adsorbed SiH4 → adsorbed SiH3 + adsorbed H on Ru(0001) bearing 3.1 Me-amd ligands per nm² (1.59 nm² cell, Me-amd: N,N'-dimethylacetamidinate) was studied in harmonic transition-state theory on RPBE//rev-vdW-DF2 (remark: an adsorbed state may be short-lived; it may split as it lands), where its base-10 logarithm of the forward reaction rate constant in s⁻¹ at 200 °C equals 12.9, its base-10 logarithm of the forward reaction rate constant in s⁻¹ at 300 °C equals 12.9 and its base-10 logarithm of the forward reaction rate constant in s⁻¹ at 400 °C equals 12.9.